Simulation summary

Within r²SCAN+rVV10, a free-standing (-111) film of 8 cation layers cut from monoclinic (P21/c) ZrO2 (in-plane lattice relaxed, with areas as cut, bare) (remark: not checked against measurements) is found to have a lower principal in-plane strain from the bulk's lattice (positive if tensile) of -0.96 %, a higher principal in-plane strain from the bulk's lattice (positive if tensile) of -0.21 % and an energy gained by relaxing the in-plane lattice of 3.2 meV per cation.
a free-standing (001) film of 2 cation layers cut from tetragonal (P42/nmc) HfO2 (indexed on a 3.6 × 3.6 × 5.2 Å cell, in-plane lattice relaxed, with areas as cut, bare, held to its symmetry) was studied in r²SCAN+rVV10 (remark: not checked against measurements; keeps its phase only while its symmetry is held), where its lower principal in-plane strain from the bulk's lattice (positive if tensile) equals -8.90 %, its higher principal in-plane strain from the bulk's lattice (positive if tensile) equals 9.63 % and its energy gained by relaxing the in-plane lattice equals 489.9 meV per cation.
a slab model of the tetragonal Hf₀.₅Zr₀.₅O₂ (001) surface (P42/nmc, free-standing, 6 cation layers) (indexed on a 3.6 × 3.6 × 5.2 Å cell, Hf and Zr in alternate planes, in-plane lattice relaxed, with areas as cut, bare) was studied in r²SCAN+rVV10 (remark: not checked against measurements; the film left that phase as it relaxed, and what it became depends on the search), where its lower principal in-plane strain from the bulk's lattice (positive if tensile) equals -6.22 %, its higher principal in-plane strain from the bulk's lattice (positive if tensile) equals 7.20 % and its energy gained by relaxing the in-plane lattice equals 126.9 meV per cation.
Within r²SCAN+rVV10, a β-Ga₂O₃ film (C2/m phase, (001) orientation, free-standing, 6 cation layers) (indexing cell: 12.2 × 3.0 × 5.8 Å, in-plane lattice: relaxed, reference area: as cut, surfaces: bare) (remark: not checked against measurements) is found to have a lower principal in-plane strain from the bulk's lattice (positive if tensile) of -1.59 %, a higher principal in-plane strain from the bulk's lattice (positive if tensile) of 0.22 % and an energy gained by relaxing the in-plane lattice of 4.3 meV per cation.